First-principles data

Mo3ReS4Te4 in #6 by PBE+D3(BJ) → average distance between Mo and its 2 nearest neighbours 2.407 Å